When Bi4As2Se3 (P-3m1) (+1.5% uniaxial strain along [1-100], other dimensions held) is calculated with r2SCAN+D3(BJ), the strain energy per atom is 1.926 meV per atom and the uniaxial stress (+ tensile, − compressive) is 1.496 GPa. We ran LAK on TaHf2Cr4Mo intermetallic (Pmmm, #47) and found that its electronic density of states near the Fermi level (within about 0.2 eV) is 1.040 states/eV per atom. We ran hybrid DFT (HSE06) on Y4S3O4 (Amm2, #38) (at 1.5 GPa) and found that its lattice constant a is 8.099 Å, its cell parameter along the b axis is 3.749 Å, its unit cell dimension c is 11.98 Å, its mass density is 4.708 g/cm^3, its average nearest-neighbor distance is 2.255 Å and its smallest first-neighbour distance of yttrium is 2.179 Å. We ran MACE-MPA-0 (machine-learned potential) on cadmium zinc sulfide (Cd3ZnS4) (R-3m, #166) (at 4 GPa) and found that its cell volume per atom is 19 Å³/atom.